According to PBEsol, InSn3 (space group I4/mmm) has a mean density of states in a window of roughly ±0.4 eV centred on E_F of 0.518 states/eV per atom.

At the MS1 level, the Mg5PdRh4 (110) surface (space group P4/mmm) (4.4 Å film) (remark: doubtful: it includes the strain energy of another functional's geometry) shows a surface energy σ of 1.59 J/m2.

According to r2SCAN, the AuC2SV4 (11-20) surface (space group P-6m2) (6.0 Å film) has a mean density of states in a window of roughly ±0.2 eV centred on E_F of 0.756 states/eV per atom.

According to HSE06, a (0001)-oriented film of Ag3Cu (about 9 Å thick, with Au for the outermost Ag) (remark: doubtful: the k-mesh, or the interpolation on it, may be too coarse) has a mean density of states in a window of roughly ±0.2 eV centred on E_F of 0.287 states/eV per atom.

At the AM05 level, MnCu3Te4 (space group P-43m) shows a mean density of states in a window of roughly ±0.4 eV centred on E_F of 0.555 states/eV per atom, a DOS spin polarization near E_F of 29.27 % and a largest atomic spin magnetic moment of 2.824 Bohr magnetons.

According to r²SCAN+rVV10, Ti-site Na (Na_Ti) in ordered Zr0.5Ti0.5Se2 (space group P2/m) (25% Na) has a length of lattice vector a of 5.978 Å, a b of 3.739 Å, a c lattice constant of 6.434 Å, an average distance from the impurity site to the 6 nearest atoms of 2.840 Å and a lattice volume change on a per-atom basis of 0.562 %.

According to PET-MAD-S 1.6+D3(BJ) (machine-learned potential), a nanosheet of BiGeTe3 (space group P-31m) (1 layer) has an enthalpy of formation of -0.14 eV/atom.

According to HSE06, the RhV4 (010) surface (space group C2/m) (8.3 Å film) has a calculated band gap of 0.00 eV.